First-principles data

| compound | system | theory | remark | result |
|---|---|---|---|---|
| In2SeTe bilayer of GaSe-type layers in AbbA BccB stacking, the lower layer Se-In-In-Te and the upper Te-In-In-Se from the bottom | sites lettered from the bottom, anions in capitals | LDA | not checked against measurements | interlayer distance between facing atomic planes 3.136 Å; out-of-plane potential difference (top minus bottom, in vacuum) -46.0 mV; frequency of the shearing vibration between rigid layers 13.8 cm⁻¹; rigid-layer compressional mode frequency 23.0 cm⁻¹; site-averaged interlayer electrostatic potential difference φ_upper − φ_lower -47.0 mV |
| bilayer of H-WSTe (Te-W-S from the bottom) on H-WSTe (S-W-Te from the bottom) in AbA BaB stacking | sites lettered from the bottom, anions in capitals | LDA | not checked against measurements | interlayer distance between facing atomic planes 3.369 Å; frequency of the shearing vibration between rigid layers 21.3 cm⁻¹; rigid-layer compressional mode frequency 27.2 cm⁻¹ |
| GaSe-type Ga2SeTe homobilayer with Te-terminated inner faces and Se-terminated outer faces in AbbA BaaB stacking, Ga pairs in the middle of each layer | sites lettered from the bottom, anions in capitals | r2SCAN+rVV10 | not checked against measurements | interlayer distance between facing atomic planes 3.596 Å; frequency of the shearing vibration between rigid layers 12.6 cm⁻¹; rigid-layer compressional mode frequency 22.8 cm⁻¹ |
| 2L GeI2 (parallel, AbC AbC) | sites lettered from the bottom, anions in capitals | r2SCAN+rVV10 | - | interlayer distance between facing atomic planes 3.422 Å; frequency of the shearing vibration between rigid layers 12.6 cm⁻¹; rigid-layer compressional mode frequency 24.6 cm⁻¹ |
| parallel bilayer of boron phosphide in Ab Bc stacking | sites lettered from the bottom, anions in capitals | rev-vdW-DF2 | not checked against measurements | interlayer distance between facing atomic planes 3.617 Å; out-of-plane potential difference (top minus bottom, in vacuum) 154.7 mV; frequency of the shearing vibration between rigid layers 32.0 cm⁻¹; rigid-layer compressional mode frequency 70.7 cm⁻¹; site-averaged interlayer electrostatic potential difference φ_upper − φ_lower 154.1 mV |